Computed values

compound & symmetry & case & theory & ionization energy [eV] \\
\hline
SrH2S2 & P-3m1 & sheet, 4 layers & rVV10 & 5.29 \\